- SrZnO2 (R-3m): r2SCAN (remark: without LO-TO splitting) highest-frequency Γ mode without LO–TO splitting 769 cm^-1
- Rb3SiF7 (P4/mbm, no. 127): r2SCAN (remark: without LO-TO splitting) highest-frequency Γ mode without LO–TO splitting 762 cm^-1
- C4H7LiO2 (P21/c): r2SCAN+rVV10 (remark: without LO-TO splitting) highest-frequency Γ mode without LO–TO splitting 3095 cm^-1
- LaGaTiO5 (C2/c, no. 15): r2SCAN (remark: without LO-TO splitting) highest-frequency Γ mode without LO–TO splitting 822 cm^-1